Calculated properties

Crystal	Space group	System	Method	Remark	Result
LaN2	I4/mmm	-	r2SCAN+D4	-	mean density of states in a window of roughly ±0.2 eV centred on EF 0.624 states/eV per atom; Fermi-surface average of vF 4.736 10⁵ m/s
Sc₂TiZn	P4/mmm	-	DFT (PBEsol)	-	ΔEf -0.13 eV atom⁻¹
Ti₂HfC	P6₃/mmc	cell parameters taken from Ti₂AlC	DFT (PBEsol)	-	bulk resistivity at room temperature 28.1 μΩ-cm
Cu₂Au	Immm	-	DFT-LDA	doubtful: it includes the strain energy of another functional's geometry	ΔEf -0.02 eV atom⁻¹
Ba2CdO3	Immm	-	r2SCAN meta-GGA	-	calculated Eg^dir 2.317 eV
AgIr2Cu	P4/mmm	-	PBEsol+SOC	-	mean density of states in a window of roughly ±0.2 eV centred on EF 1.472 states/eV per atom; Fermi-surface average of vF 2.838 10⁵ m/s
Ba₂RhTaO₆	Fm3̄m	-	r2SCAN meta-GGA	-	calculated Eg^dir 1.534 eV
CaZnSi	I4₁md	-	SevenNet-l3i5 (machine-learned potential)	-	elastic stiffness coefficient c44 23.93 GPa; ν_VRH 0.309; vL (polycrystal) 5.249 km/s; shear sound speed (polycrystalline) 2.758 km/s; θD from the mean sound velocity 330.0 K
Nb₂WAl	Fm3̄m	-	HSE06 hybrid DFT	-	ΔEf -0.08 eV atom⁻¹
HfPdAgCd	F4̄3m	-	HSE06 hybrid DFT	without LO-TO splitting	ω_max(Γ) 150 cm^-1
AlB₃P₂Sb₂	Cmm2	-	DFT-LDA	-	ΔEf 0.18 eV atom⁻¹
MoPt2-type WPt₂	-	-	r2SCAN meta-GGA	-	mean density of states in a window of roughly ±0.2 eV centred on EF 0.541 states/eV per atom; Fermi-surface average of vF 5.724 10⁵ m/s
Mg₄NiRh	Cmmm	(010)-plane biaxial strain: -1%	DFT (PBEsol)	-	average volume per atom 16.5 Å³/atom
ZrTi₂N	C2/m	-	HISS	-	calculated band gap 0.00 eV
MgCdPd₃Si	R3m	-	r2SCAN meta-GGA	-	average volume per atom 16.2 Å³/atom
SrCaTe2	R-3m	-	DFT (PBEsol)	-	ΔEf -1.69 eV atom⁻¹